DFT results

compound & space group & theory & result & observed \\
\hline
rhombohedral Cd2HfTiO6 & R3 & GGA-PBE & density 7.06 g/cm³; energy above competing phases 12 meV/atom; cohesive energy 5.55 eV/atom & - \\
trigonal Sb$_2$TeSe & P3m1, No. 156 & r²SCAN+rVV10 & density 6.18 g/cm³; energy above competing phases 9 meV/atom; cohesive energy 2.87 eV/atom & - \\
monoclinic CdMg$_4$S$_5$ & C2/m, No. 12 & GGA-PBE & density 3.32 g/cm³; energy above competing phases 41 meV/atom; cohesive energy 3.45 eV/atom & - \\
tetragonal V$_4$PdS$_8$ & I$\bar{4}$m2, No. 119 & r2SCAN meta-GGA & density 4.09 g/cm³; energy above competing phases 59 meV/atom; states at Fermi level 0.19 per eV per atom & - \\
NiAlB & Cmcm & GGA-PBE & density 4.97 g/cm³; cohesive energy 4.92 eV/atom; states at Fermi level 0.35 per eV per atom & - \\
orthorhombic BeBiCl$_5$ & Cmcm, No. 63 & r²SCAN+rVV10 & density 3.47 g/cm³; energy above competing phases 70 meV/atom; cohesive energy 3.21 eV/atom & - \\
antifluorite Rh$_2$As & - & GGA-PBE & density 9.88 g/cm³; energy above competing phases -93 meV/atom; cohesive energy 5.26 eV/atom; states at Fermi level 0.37 per eV per atom & - \\
stannite Cu2ZnGeS4 & I-42m & r2SCAN meta-GGA & density 4.41 g/cm³; energy above competing phases -1 meV/atom; cohesive energy 3.68 eV/atom & density = 4.354 g/cm³ (stannite, 300 K, X-ray) \\
Co2NiP & I-4 & r2SCAN meta-GGA & density 8.00 g/cm³; energy above competing phases 78 meV/atom; cohesive energy 4.68 eV/atom; states at Fermi level 0.43 per eV per atom & - \\
tetragonal Ca$_4$SbAsO & P4/nmm, No. 129 & r²SCAN+rVV10 & density 3.71 g/cm³; energy above competing phases 2 meV/atom; cohesive energy 4.44 eV/atom & - \\
monoclinic Ti$_2$HgN$_2$Cl$_4$ & P2$_1$/c, No. 14 & r2SCAN meta-GGA & density 4.04 g/cm³; energy above competing phases 41 meV/atom; cohesive energy 4.20 eV/atom & - \\
Ba2AgReO6 & Fm-3m & r2SCAN meta-GGA & density 7.34 g/cm³; energy above competing phases 20 meV/atom; cohesive energy 5.34 eV/atom & - \\
rhombohedral MnKF$_4$ & R$\bar{3}$, No. 148 & GGA-PBE & density 2.87 g/cm³; cohesive energy 4.19 eV/atom & - \\
ilmenite-type MnMgO$_3$ & - & r2SCAN meta-GGA & density 4.39 g/cm³; energy above competing phases -15 meV/atom; cohesive energy 5.15 eV/atom & - \\
trigonal Sc$_2$OCl & P$\bar{3}$m1, No. 164 & r²SCAN+rVV10 & density 3.58 g/cm³; energy above competing phases 76 meV/atom; cohesive energy 5.58 eV/atom; states at Fermi level 0.38 per eV per atom & - \\
tetragonal SnNi$_2$Y$_2$ & P4/mbm, No. 127 & r2SCAN meta-GGA & density 6.95 g/cm³; energy above competing phases 37 meV/atom; cohesive energy 4.73 eV/atom; states at Fermi level 0.52 per eV per atom & - \\
orthorhombic Bi$_2$ZnBa$_2$ & Ibam, No. 72 & r²SCAN+rVV10 & density 6.76 g/cm³; energy above competing phases -35 meV/atom; cohesive energy 3.18 eV/atom & - \\
Ag2MgHfO4 & C2/c & GGA-PBE & density 7.18 g/cm³; energy above competing phases -4 meV/atom; cohesive energy 5.19 eV/atom & - \\
tetragonal V$_2$NaF$_6$ & P4/nbm, No. 125 & r2SCAN meta-GGA & density 3.33 g/cm³; energy above competing phases 24 meV/atom; cohesive energy 4.91 eV/atom & - \\
Cs2CuO2 & Immm & r2SCAN meta-GGA & density 4.58 g/cm³; energy above competing phases 44 meV/atom; cohesive energy 3.31 eV/atom & - \\
rhombohedral Ni$_8$Co$_9$La$_2$ & R$\bar{3}$m, No. 166 & r2SCAN meta-GGA & density 8.63 g/cm³; cohesive energy 4.69 eV/atom; states at Fermi level 0.821 per eV per atom & - \\
LuHf2Ir3Sn3 & I-4m2 & r2SCAN meta-GGA & density 12.47 g/cm³; energy above competing phases 45 meV/atom; cohesive energy 6.14 eV/atom; states at Fermi level 1.22 per eV per atom & - \\
Ti3TaC4 & I4/mmm & r2SCAN meta-GGA & density 7.44 g/cm³; energy above competing phases -3 meV/atom; cohesive energy 7.53 eV/atom; states at Fermi level 0.22 per eV per atom & - \\
monoclinic CuSrSbOSe$_2$ & P2$_1$/m, No. 11 & r²SCAN+rVV10 & density 5.94 g/cm³; energy above competing phases -10 meV/atom; cohesive energy 4.18 eV/atom & - \\
RbMnF4 & R-3 & r²SCAN+U & density 3.69 g/cm³ & - \\
trigonal TaSCl & P31m, No. 157 & r²SCAN+rVV10 & density 6.75 g/cm³; cohesive energy 5.47 eV/atom & - \\
trigonal Cd$_2$YCsSe$_4$ & P3m1, No. 156 & r2SCAN meta-GGA & density 5.14 g/cm³; energy above competing phases 20 meV/atom; cohesive energy 3.52 eV/atom & - \\
cubic In$_2$Sr$_3$Si$_3$O$_{12}$ & Ia$\bar{3}$d, No. 230 & r2SCAN meta-GGA & density 5.06 g/cm³; energy above competing phases 18 meV/atom; cohesive energy 5.81 eV/atom & - \\
triclinic V$_5$O$_{12}$P$_2$ & P$\bar{1}$, No. 2 & r²SCAN+rVV10 & density 4.39 g/cm³; energy above competing phases 24 meV/atom; cohesive energy 6.07 eV/atom & - \\
monoclinic Ta$_2$CaTl$_2$O$_7$ & C2/m, No. 12 & r²SCAN+rVV10 & density 8.73 g/cm³; energy above competing phases 20 meV/atom; cohesive energy 6.29 eV/atom & - \\
tetragonal Cu$_3$Sr$_2$O$_4$Br$_2$ & I4/mmm, No. 139 & GGA-PBE & density 4.65 g/cm³; energy above competing phases 9 meV/atom; cohesive energy 4.07 eV/atom; states at Fermi level 0.27 per eV per atom & - \\
monoclinic MnCuSrF$_7$ & C2/c, No. 15 & r2SCAN meta-GGA & density 3.93 g/cm³; energy above competing phases 33 meV/atom; cohesive energy 4.44 eV/atom & - \\